{"compound": "quartz (silicon(IV) oxide)", "space_group": "No. 154", "system": "Ge–Sn complex (Ge_Si–Sn_Si), charge -1, spin 1/2, about C1 symmetry, nucleus: O with 1 Si at 1.59 Å and 1 Sn at 2.02 Å, 2.02 Å from the atom with the most spin", "method": "r2SCAN on HSE06 geometries", "remark": "a lower, rearranged state exists; in a test radical the isotropic part was over 25% off the all-electron value", "isotropic ¹⁷O hyperfine coupling a [MHz]": -123, "axial ¹⁷O hyperfine coupling b (A∥ = a + 2b) [MHz]": -25.0}
{"compound": "O interstitial near the SiO2/4H-SiC(11-20) interface", "system": "depth 7.4 Å on the 4H-SiC side of interface 2, 1-C/2-Si bonded at q = +2, 4-fold Si bonded at q = -2", "method": "r2SCAN", "remark": "one site in one model; one charge is only metastable; a lower electronic state wasn't relaxed; the same calculation in HSE06 missed its lab check", "transition level above valence band of 4H-SiC (+2/+1) [eV]": -0.45}
{"compound": "2H-tungsten(IV) selenide", "space_group": "No. 194", "system": "vacancy on the W sublattice, total magnetization (μB): 2 for q = 0, 3 for q = -1, metastable minimum for q = 0", "method": "HISS", "remark": "the spin is unsure; the carrier changes its orbital on the way; from an extrapolated curve; such barriers missed their lab check, and real ones can be far lower", "classical capture barrier from the configuration-coordinate curves (hole capture at charge -1) [eV]": 0.57}
{"compound": "adsorbed SiHCl2 on NiSi(111) (mixed Ni/Si termination, Cl precoverage 6.9 nm⁻²)", "system": "in-plane cell area 1.16 nm²", "method": "RPBE//rev-vdW-DF2", "remark": "the same calculation in rev-vdW-DF2 missed its lab check on clean surfaces", "formation energy (against HCl(g), SiH4(g) and H2(g)) [eV]": -0.39, "change in adsorption energy from the clean surface (positive if weaker) [eV]": 1.51}
{"compound": "bismuth- and potassium-codoped perovskite SrHfO3, 1 Bi and 1 K for Sr per 8 formula units", "system": "stress-free Pm cell, most stable ordering found, pseudocubic frame with a ≤ b ≤ c, single-domain state at 0 K, strain held fixed", "method": "r2SCAN+rVV10 with PBEsol's Born charges and ε∞", "remark": "this method missed its lab check; the cell is polar, so this may be a frozen ferroelectric's response", "lowest principal static permittivity": 31.2, "middle principal static permittivity": 34.5, "highest principal static permittivity": 48.9}
{"compound": "cubic diindium trioxide", "system": "F–vacancy complex (F_O–V_In), In site, CN = 6 (O), d_avg = 2.19 Å, M = 2 μB (q = +2), 1 μB (q = +1)", "method": "r2SCAN", "remark": "the same atoms are lower as another defect; one charge would lose its carrier to a band; the host also self-traps holes; such energies were too low in their lab check", "vertical photoionization energy (hole release from charge +2) [eV]": 0.66}
{"compound": "a 4-atom Bi cluster on bare CoSi2(111), ending in a Si-Co-Si trilayer", "system": "lowest form found, unreacted with the surface", "method": "r2SCAN+rVV10", "remark": "this method missed its lab check; a larger cell may hold a lower, longer shape", "binding energy per atom against isolated adatoms (positive if bound) [eV]": -0.33, "energy to detach one atom as an isolated adatom [eV]": -0.60, "binding energy per atom against free atoms (positive if bound) [eV]": 3.47, "energy to split into adsorbed clusters of 2 and 2 atoms [eV]": 0.06}
{"compound": "Si(001) surface covered with Si2N2O", "system": "Si dangling bond (backed by three Si, a centre of the Pb family) with N in place of the Si near the interface, z = 0.9 Å into Si, with z = 0 at interface 1", "method": "r2SCAN", "remark": "one site in one model; one charge is only metastable; a nearby site is lower; a lower state of another sort isn't counted; the same calculation in HSE06 missed its lab check", "transition level above valence band of Si (+1/0) [eV]": -0.40}
{"compound": "clean W(110) surface", "system": "band of the symmetric W-O stretch of O bonded to Mo and three W (one mode per cell) at the reacting site after the step MoO2Cl* → MoO2* + Cl* (earlier: MoO2Cl2 dissociates at its bond to Cl), in-plane cell area of 1.1 nm²", "method": "r2SCAN+rVV10", "remark": "such values missed their lab check in r2SCAN+rVV10; other bonds also changed, which the equation doesn't show; the product may have lower forms", "harmonic wavenumber [cm-1]": 476}
{"compound": "amorphous oxide with a metal composition of In:Ga:Zn = 2:1:3", "system": "O atom (bonded to 1 In and 3 Zn; 3.13 Å from the defect) at an O vacancy holding one H (charge -1; as H on metal; the missing O was bonded to 2 In and 2 Zn; nearest metals Zn at 1.8 Å, Zn at 1.9 Å, In at 2.4 Å, In at 3.1 Å and Zn at 3.5 Å)", "method": "HSE06 on r2SCAN geometries", "remark": "such values missed their lab check; a learned potential made the glass; the structure isn't a minimum in HSE06; it may ionize in a larger cell; metals trap two of the electrons, and in HSE06 such forms are almost never as stable as charge +1", "quadrupole coupling C_Q of ¹⁷O [MHz]": -2.02}
{"compound": "H3PO4-mediated Si–O bond scission in the SiO2 model cluster Si(OSiH3)(OH)2-OSiH3 in water", "system": "6 additional explicit water molecules, 1 M etchant, associative pathway, not the lowest path found", "method": "LC-ωPBE-D3(BJ)/SMD//B3LYP-D4", "remark": "this method missed its lab check", "Gibbs energy barrier at 25 °C (largest rise from the reactants or any minimum reached first) [kJ/mol]": 70.9}
{"compound": "GaAs (gallium monoarsenide)", "system": "W at an interstitial site, charge +3, spin 3/2, about Td symmetry, nucleus: W with 4 Ga at 2.69 to 2.70 Å and 6 As at 2.80 to 2.81 Å, part of the defect and with the most spin", "method": "DD-PBE0 on HSE06 geometries", "net spin on the atom (in its Voronoi cell) [electrons]": 1.933}
{"compound": "ZrB2 (zirconium boride)", "space_group": "No. 191", "system": "O diffusing interstitially", "method": "r2SCAN", "remark": "not checked against measurements", "migration barrier for diffusion within the (001) plane (without zero-point energy) [eV]": 1.07, "migration barrier for diffusion within the (001) plane (with zero-point energy) [eV]": 1.04}
{"compound": "MgO", "space_group": "Fm-3m", "system": "Pd on Mg's site, charge 0, spin 1, about Oh symmetry, nucleus: Mg with 6 O at 2.04 to 2.11 Å, 4.24 Å from the atom with the most spin, mean of 6 alike", "method": "PBEsol on HSE06 geometries", "remark": "the isotropic part lacks core polarization", "isotropic ²⁵Mg hyperfine coupling a [MHz]": -2.31, "axial ²⁵Mg hyperfine coupling b (A∥ = a + 2b) [MHz]": -0.27}
{"compound": "a-InGaO (In:Ga = 2:1)", "system": "O atom (bonded to 1 In and 2 Ga; 3.41 Å from the defect) at interstitial H (charge +1; as a hydroxyl; nearest metals In at 2.6 Å, Ga at 2.6 Å, In at 2.7 Å, In at 2.8 Å and In at 3.5 Å)", "method": "r2SCAN", "remark": "such values missed their lab check; a learned potential made the glass", "quadrupole coupling C_Q of ¹⁷O [MHz]": 4.68, "field-gradient asymmetry η": 0.47}
{"compound": "reaction Si3H8* → SiH3SiH2* + SiH3* on Si-terminated PtSi(011) (axes b < a < c) precovered with 6.3 Cl per nm²", "system": "in-plane cell area 1.58 nm²", "method": "RPBE//rev-vdW-DF2", "remark": "the surface itself rearranges", "reverse activation barrier from the separately adsorbed products [eV]": 1.64}
{"compound": "Al3InAs4", "space_group": "No. 215", "system": "F incorporated on the As sublattice, alloy with an ordered atomic arrangement", "method": "G0W0@r2SCAN + r2SCAN relaxation energies", "remark": "a charge may not be stable; not converged with the cell's size; not checked against measurements", "transition level above valence band (0/-1) [eV]": 2.17, "transition level above valence band (-1/-2) [eV]": 2.07}
{"compound": "monoclinic HfO2", "space_group": "P21/c", "system": "Ca on Hf's site next to W on Hf's site, charge -1, spin 1/2, about C1 symmetry, nucleus: W with 7 O at 1.90 to 2.22 Å, part of the defect and with the most spin", "method": "DD-PBE0 on HSE06 geometries", "remark": "transition-metal guests' couplings missed their lab check; much of the isotropic part may be the PAW potential's error; the PAW potential made test molecules' isotropic parts too large; the orbital term is left out, and may be large; the isotropic part lacks core polarization", "isotropic ¹⁸³W hyperfine coupling a [MHz]": -197}
{"compound": "clean GaSb (110)", "system": "reaction PH3(g) → PH2* + H* (dissociative adsorption; PH2 goes to the Ga atom and H to the Sb atom) at two bonded surface atoms (bare Ga and bare Sb), A = 1.58 nm² per surface cell", "method": "transition-state theory on HSE06-D3(BJ)//r2SCAN+rVV10", "remark": "r2SCAN+rVV10 missed its lab check on barriers", "log10 of the rate of crossing the barrier in s⁻¹ (from the gas at 1 Torr, per free site, 400 °C)": -1.4, "log10 of the rate of crossing the barrier in s⁻¹ (from the gas at 1 Torr, per free site, 550 °C)": -0.6, "log10 of the rate of crossing the barrier in s⁻¹ (from the gas at 1 Torr, per free site, 700 °C)": 0.0, "log10 of the rate constant of crossing the barrier in s⁻¹ (from the adsorbed state, 400 °C)": 2.1, "log10 of the rate constant of crossing the barrier in s⁻¹ (from the adsorbed state, 550 °C)": 4.1, "log10 of the rate constant of crossing the barrier in s⁻¹ (from the adsorbed state, 700 °C)": 5.4}
{"compound": "bare β-Si3N4(10-10)", "system": "C atom (in C6H17HfN3; bonded to 3 H and N; 4.6 Å above the adsorbate-free surface's top heavy atom; one of 3 alike) of reacted Hf(NMe2)4 (split into C6H17HfN3 (on N and Si), H (on N) and C2H6N (on Si)), coverage 0.76 per nm²", "method": "HSE06 ΔSCF on r2SCAN+rVV10 geometries", "remark": "its lab check passed, but had no case like this; other products may be lower", "core-level C 1s binding energy (from the vacuum level of the adsorbate-free surface, calibrated to one measured line) [eV]": 292.44}
{"compound": "equilibrium [Au(SO4)(H2O)3]⁺ + SO4²⁻ ⇌ [Au(SO4)2(H2O)2]⁻ + H2O in aqueous solution", "system": "ligand, in any protonation state: sulfate", "method": "r2SCAN-D4/SMD//B3LYP-D4 with 12 explicit outer waters", "remark": "the same calculation in ωB97M-V/SMD missed its lab check; the method's mean absolute error on like measurements is 2.9 log units", "log10 of the binding constant at 25 °C": -0.2}
{"compound": "gaseous Rh(N(CH3)2)F5", "method": "r2SCAN-D4//ωB97X-D3(BJ)", "remark": "spin-contaminated", "energy of the quartet relative to the doublet [kJ/mol]": 23.0}
{"compound": "AlN (aluminium nitride)", "system": "Hf–vacancy complex (Hf_Al–V_N), charge +1, spin 1/2, about Cs symmetry, nucleus: Al with 3 N at 1.86 to 1.89 Å, 2.98 Å from the atom with the most spin", "method": "DD-PBE0 on HSE06 geometries", "quadrupole coupling eQVzz/h of ²⁷Al [MHz]": 14.4, "net spin on the atom (in its Voronoi cell) [electrons]": 0.036}
{"compound": "single titanium adatom on tantalum (110) subjected to 1.5% in-plane biaxial compression", "method": "transition-state theory on r2SCAN+rVV10", "remark": "not checked against measurements; functionals disagree on its spin", "rate per path of hopping in the easiest direction (25 °C) [s⁻¹]": 9.6e+09, "rate per path of hopping in the easiest direction (100 °C) [s⁻¹]": 2.8e+10, "rate per path of hopping in the easiest direction (250 °C) [s⁻¹]": 9.4e+10}